First-principles data

Formula, Symmetry, Functional, Calculated onset above band gap [eV], Onset of direct absorption at 10 per μm [eV], Direct absorption at 589 nm [per μm], Efficiency of an ideal solar cell 0.5 μm thick by direct absorption [%]
Na3Cd2OsO6, C2/m, r²SCAN shifted to the HSE06 gap, 0.08, 2.83, 0.00, 10.3